First-principles data

When tmm adsorbed on Si-terminated tetragonal MoSi2(112) (tmm: trimethylenemethane) is calculated with r²SCAN+rVV10//rev-vdW-DF2 (remark: the same calculation in rev-vdW-DF2 missed its lab check), the energy of formation from CH4(g) and H2(g) is 3.13 eV.